Computed values

PBEsol on r²SCAN+rVV10 geometries gives perovskite BaTiO3 with 6 Ca for Ba and 6 Zr for Ti in 8 formula units (one quasi-random cell, stress-free, space group Cc, pseudocubic axes a ≤ b ≤ c) (remark: not checked against measurements) a mean Born effective charge of Ba along a of 2.67 e, a mean Born effective charge of Ba along b of 2.67 e, a mean Born effective charge of Ba along c of 2.74 e, a mean Born effective charge of Ca along a of 2.50 e, a mean Born effective charge of Ca along b of 2.50 e and a mean Born effective charge of Ca along c of 2.49 e.